First-principles data

Task: estimate the r2SCAN+rVV10 result for the reaction O-SiHCl2* + H → O-SiHCl* + HCl (ligand's removal by a hydrogen atom; following O-H* + SiHCl3 → O-SiHCl2* + HCl; the grafted Si is bonded to one O of the surface) on SiO2(101) (α-cristobalite, 4.9 single silanols/nm²) (lateral cell size 1.63 nm²) (remark: not checked against measurements).
Answer: activation energy from the adsorbed state 0.64 eV, ΔE‡ relative to separated reactants 0.56 eV, Ea,rev (from adsorbed products) 0.60 eV and maximum rise in energy from any state to a later one on the full reaction and desorption profile 0.64 eV